The Y_Si defect in zinc-blende Ge0.5Si0.5 (off-center yttrium in the +1 charge state, ordered host model) was studied in HSE06 hybrid DFT (remark: rough, as its electronic state depends on the k-points), where its distance from Y to Ge (the 2 nearest Ge among the neighbors of Y and of its starting site) equals 2.71 Å, its stretching force constant between Y and Ge (the 2 nearest Ge among the neighbors of Y and of its starting site) equals 6.2 eV/Å², its distance from Y to Ge (the 3rd to 4th nearest Ge among the neighbors of Y and of its starting site) equals 2.86 Å and its stretching force constant between Y and Ge (the 3rd to 4th nearest Ge among the neighbors of Y and of its starting site) equals 4.8 eV/Å².